Computed values

* TlCaScBr6 in P-31c: r2SCAN+rVV10 main component V_zz of the EFG tensor at Tl -0.52 ×10²¹ V/m², EFG asymmetry parameter η at the Tl site 0.00, main component V_zz of the EFG tensor at Ca 0.46 ×10²¹ V/m², EFG asymmetry parameter η at the Ca site 0.00, abs(C_Q) for Ca 0.454 MHz, frequency of the uppermost Ca NQR line 0.097 MHz
* KPb2UCl8 in P2/m: r2SCAN+U magnitude of the U spin magnetic moment with spin-orbit coupling 2.60 μB, total spin magnetic moment with spin-orbit coupling 2.89 μB per formula unit